Calculated properties

| Formula | Space group | Theory | Mean interband ε2 from 800 to 2500 nm |
|---|---|---|---|
| Sc₂Pt₂Ga₃Ge | Cm, No. 8 | r²SCAN | 27 |
| Zr₁₀MoBi₅ | I422, No. 97 | r²SCAN | 39 |
| Y₄Pd₃Al₁₆ | P4/mmm, No. 123 | r²SCAN | 32 |
| La₄Zn₃Bi₈ | I-42m, No. 121 | r²SCAN+rVV10 | 14 |
| Nb₂BSb | P6₃/mmc, No. 194 | r²SCAN | 35 |
| Sc₂HfGe₂ | P4/mbm, No. 127 | r²SCAN | 30 |
| ScCo2Si3 | C2/m | r²SCAN | 27 |
| Ta5GeB2 | I4/mcm | r²SCAN | 31 |